Calculated properties

r²SCAN predicts that tetragonal TiRh4Zn2Al intermetallic (P4/mmm) has a formation energy per atom of -0.87 eV/atom.

r²SCAN predicts that a random alloy of (Co0.25Rh0.75)2Si (Pnma) has a formation energy per atom of -0.63 eV/atom.